Computed values

At the DLPNO-CCSD(T)/CBS//B3LYP-D4 plus ωB97M-V/SMD solvation level, the aqueous reaction H2O2 + Zr(OH)3(NHZr(OH)3) → Zr(OH)3(OOH) + Zr(OH)3(NH2) (undissociated molecules at 1 mol/L in pure water, no explicit solvent) (remark: checked against only a few measurements) shows a reaction free energy at 25 °C of -83.9 kJ mol⁻¹.
At the ωB97M-V/C-PCM//B3LYP-D4 level, the aqueous-phase reaction between H2O2 and SiH2(OH)(SiH2F) forming H2O and SiH2(OH)(OSiH2F) (undissociated molecules at 1 mol/L in pure water, no explicit solvent) (remark: checked against only a few measurements) shows a reaction free energy at 25 °C of -572.8 kJ mol⁻¹.
According to LC-ωPBE-D3(BJ)/SMD//B3LYP-D4, the aqueous-phase reaction between CH3C(O)OOH and GeHF(SiH3)2 forming CH3COOH and GeHF(SiH3)(OSiH3) (undissociated molecules at 1 mol/L in pure water, no explicit solvent) (remark: checked against only a few measurements) has a reaction free energy at 25 °C of -442.3 kJ mol⁻¹.
According to ωB97M-V/C-PCM//B3LYP-D4, the reaction Si(OH)(NH2)2(NHSiH3) + H3PO4 → SiH3(NH2) + Si(OH)(NH2)2(OP(O)(OH)2) in water (undissociated molecules at 1 mol/L in pure water, no explicit solvent) (remark: checked against only a few measurements) has a reaction free energy at 25 °C of -55.9 kJ mol⁻¹.
At the ωB97M-V/C-PCM//B3LYP-D4 level, the aqueous-phase reaction between H2O and SiH(SiH3)3 forming Si(OH)(SiH3)3 and H2 (undissociated molecules at 1 mol/L in pure water, no explicit solvent) (remark: checked against only a few measurements) shows a reaction free energy at 25 °C of -41.6 kJ mol⁻¹.
According to ωB97M-V/C-PCM//B3LYP-D4, the aqueous-phase reaction between HF and SiF(OH)(SiH3)2 forming SiF2(OH)(SiH3) and SiH4 (undissociated molecules at 1 mol/L in pure water, no explicit solvent) (remark: checked against only a few measurements) has a reaction free energy at 25 °C of -164.0 kJ mol⁻¹.
According to ωB97M-V/C-PCM//B3LYP-D4, the aqueous reaction HF + Si(NH2)(NHSiH3)3 → SiH3(NH2) + SiF(NH2)(NHSiH3)2 (undissociated molecules at 1 mol/L in pure water, no explicit solvent) (remark: checked against only a few measurements) has a reaction free energy at 25 °C of -83.8 kJ mol⁻¹.
At the DLPNO-CCSD(T)/CBS//B3LYP-D4 plus ωB97M-V/SMD solvation level, the reaction H2O2 + Zn(OH)(OZn(OH)(H2O)2)(H2O)2 → Zn(OH)(OOH)(H2O)2 + Zn(OH)2(H2O)2 in water (undissociated molecules at 1 mol/L in pure water, no explicit solvent) (remark: checked against only a few measurements) shows a reaction free energy at 25 °C of 48.3 kJ mol⁻¹.
At the PBE0-D3(BJ)/SMD//B3LYP-D4 level, the aqueous-phase reaction between H2O and GeH(OH)2(SiH3) forming GeH(OH)3 and SiH4 (undissociated molecules at 1 mol/L in pure water, no explicit solvent) (remark: checked against only a few measurements) shows a reaction free energy at 25 °C of -27.7 kJ mol⁻¹.
At the ωB97M-V/C-PCM//B3LYP-D4 level, the reaction H3PO4 + Ga(OH)2(NH2)(H2O) → NH3 + P(O)(OH)2(OGa(OH)2(H2O)) in water (undissociated molecules at 1 mol/L in pure water, no explicit solvent) (remark: checked against only a few measurements) shows a reaction free energy at 25 °C of -2.4 kJ mol⁻¹.
At the DLPNO-CCSD(T)/CBS//B3LYP-D4 plus ωB97M-V/SMD solvation level, the aqueous reaction HF + H4O6Si4 (SMILES O1[SiH]2O[SiH]3O[SiH]1O[SiH](O2)O3) → H5FO6Si4 (SMILES O[SiH]1O[SiH]2O[SiH](F)O[SiH](O1)O2) (undissociated molecules at 1 mol/L in pure water, no explicit solvent) (remark: checked against only a few measurements; the continuum hydrates HF too weakly) shows a reaction free energy at 25 °C of -83.3 kJ mol⁻¹.
At the ωB97M-V/SMD//B3LYP-D4 level, the aqueous-phase reaction between CH3C(O)OOH and SiHF(OH)2 forming CH3COOH and SiF(OH)3 (undissociated molecules at 1 mol/L in pure water, no explicit solvent) (remark: checked against only a few measurements) shows a reaction free energy at 25 °C of -447.6 kJ mol⁻¹ and an electronic energy of reaction of -455.6 kJ mol⁻¹.
According to LC-ωPBE-D3(BJ)/SMD//B3LYP-D4, the aqueous reaction H3PO4 + Si(OH)2(NHSiH3)(OP(O)(OH)2) → SiH3(NH2) + Si(OH)2(OP(O)(OH)2)2 (undissociated molecules at 1 mol/L in pure water, no explicit solvent) (remark: checked against only a few measurements) has a reaction free energy at 25 °C of -42.9 kJ mol⁻¹.
According to PBE0-D3(BJ)/SMD//B3LYP-D4, the aqueous reaction Si(OH)2(NH2)(N(SiH3)2) + H3PO4 → Si(OH)2(NH2)(OP(O)(OH)2) + SiH3(NHSiH3) (undissociated molecules at 1 mol/L in pure water, no explicit solvent) (remark: checked against only a few measurements) has a reaction free energy at 25 °C of -47.3 kJ mol⁻¹.
According to r2SCAN-D4/SMD//B3LYP-D4, the reaction between CH3COOH and SiF2(OSiH3)2 in aqueous solution giving SiF2(OSiH3)(OC(O)(CH3)) and SiH3(OH) (undissociated molecules at 1 mol/L in pure water, no explicit solvent) (remark: checked against only a few measurements) has a reaction free energy at 25 °C of 39.7 kJ mol⁻¹.
At the LC-ωPBE-D3(BJ)/SMD//B3LYP-D4 level, the aqueous-phase reaction between HF and Si(OH)3(OHfF3) forming Si(OH)4 and HfF4 (undissociated molecules at 1 mol/L in pure water, no explicit solvent) (remark: checked against only a few measurements; the continuum hydrates HF too weakly) shows a reaction free energy at 25 °C of -37.6 kJ mol⁻¹.